DFT-PBE run on orthorhombic Al2TaNbO8 (Cmmm) (remark: doubtful: it includes the strain energy of another functional's geometry) finished: formation energy referenced to the Cmmm phases of AlNbO4 and AlTaO4 = 0.012 meV/atom